First-principles data

Al6P2As3Sb [Pmm2], neutral P vacancy (site 2 of 2), 24-atom cell / r2SCAN / average outward displacement of the defect's nearest neighbors -0.092 angstrom / maximum change in position of a host atom 0.737 angstrom
Cd₇MgSe₃Te₅ [Cm, no. 8], neutral Se monovacancy (VSe) (site 1 of 2), 32-atom host supercell / r2SCAN / average outward displacement of the defect's nearest neighbors -0.068 angstrom / maximum change in position of a host atom 1.355 angstrom
Sn₂Ge₃SiN₈ [R3m, no. 160], neutral Sn monovacancy (VSn) (6-fold site), 28-atom host supercell / r2SCAN / average outward displacement of the defect's nearest neighbors 0.024 angstrom / maximum change in position of a host atom 0.092 angstrom
6H-FeBaO₃, neutral Ba monovacancy (VBa) (site 2 of 2), 30-atom host supercell / r2SCAN / average outward displacement of the defect's nearest neighbors 0.023 angstrom / maximum change in position of a host atom 0.138 angstrom
InGa₄Al₂As₇ (indium gallium aluminum arsenide) [R3m, no. 160], neutral As monovacancy (VAs) (site 2 of 7), 42-atom host supercell / r2SCAN / average outward displacement of the defect's nearest neighbors -0.232 angstrom / maximum change in position of a host atom 0.538 angstrom
LaNb2Ni9 [C2/m], neutral Ni vacancy (10-fold site), 36-atom cell / r2SCAN / average outward displacement of the defect's nearest neighbors -0.024 angstrom / maximum change in position of a host atom 0.406 angstrom
CoNi₃Ge₄ (cobalt nickel germanide) [Pm, no. 6], neutral Ge monovacancy (VGe) (site 3 of 4), 32-atom host supercell / r2SCAN / average outward displacement of the defect's nearest neighbors -0.003 angstrom / maximum change in position of a host atom 0.124 angstrom
NaRhSe₂ (sodium rhodium selenide) [R3̄m, no. 166], neutral Rh antisite on the Na site (RhNa), 28-atom host supercell / r2SCAN / average outward displacement of the defect's nearest neighbors -0.124 angstrom / maximum change in position of a host atom 0.155 angstrom
FeNi₂InC (iron nickel indium carbide) [P4/mmm, no. 123], neutral In antisite on the Fe site (InFe), 30-atom host supercell / r2SCAN (remark: not the ground state) / average outward displacement of the defect's nearest neighbors 0.221 angstrom / maximum change in position of a host atom 0.221 angstrom
Cu₅ZnO₈ (copper zinc oxide) [F4̄3m, no. 216], neutral Zn antisite on the Cu site (ZnCu) (6-fold site), 28-atom host supercell / r2SCAN / average outward displacement of the defect's nearest neighbors 0.071 angstrom / maximum change in position of a host atom 0.102 angstrom
Mg-Pt-Cu compound MgPtCu₄ [F4̄3m, no. 216], neutral Pt monovacancy (VPt), 24-atom host supercell / r2SCAN / average outward displacement of the defect's nearest neighbors 0.016 angstrom / maximum change in position of a host atom 0.026 angstrom
W-Pt-Ni compound WPtNi₂ [I4̄m2, no. 119], neutral Ni antisite on the Pt site (NiPt), 36-atom host supercell / r2SCAN / average outward displacement of the defect's nearest neighbors -0.052 angstrom / maximum change in position of a host atom 0.064 angstrom
Ti₅Al₂N₃ (titanium aluminum nitride) [R3̄m, no. 166], neutral Ti monovacancy (VTi) (site 1 of 3), 40-atom host supercell / r2SCAN / average outward displacement of the defect's nearest neighbors 0.073 angstrom / maximum change in position of a host atom 0.102 angstrom
Zr4Mo4CN7 [Pm], neutral Mo vacancy (site 1 of 4), 32-atom cell / r2SCAN / average outward displacement of the defect's nearest neighbors 0.106 angstrom / maximum change in position of a host atom 0.592 angstrom
Nb-W-Zn compound Nb₁₄WZn [P4/mmm, no. 123], neutral W antisite on the Nb site (WNb) (site 2 of 5), 32-atom host supercell / r2SCAN / average outward displacement of the defect's nearest neighbors -0.043 angstrom / maximum change in position of a host atom 0.048 angstrom
Ca₃In₄Ge₂ (calcium indium germanide) [P31m, no. 157], neutral In monovacancy (VIn) (12-fold site), 27-atom host supercell / r2SCAN / average outward displacement of the defect's nearest neighbors -0.055 angstrom / maximum change in position of a host atom 0.291 angstrom